zinc-blende GaSb in F$\bar{4}$3m, cubic, neutral Ga vacancy, 32-atom cell, Ga-rich by PBE+D3 (remark: doubtful) => defect formation enthalpy ΔH$_f$ 1.53 eV
PbSb2O6-type CaSb$_2$O$_6$ (11$\bar{2}$0) in P$\bar{3}$1m, trigonal, 7.9 Å film by DFT (PBEsol) => mean distance to the closest neighbouring atom 1.995 Å, geometric slab thickness excluding atomic radii 7.227 Å, minimum distance between any two atoms 1.865 Å